Calculated properties

monoclinic HfO2, Ca on the Hf site
functional: DFT-r2SCAN
metastable transition level above valence band (-1/-2): 0.27 eV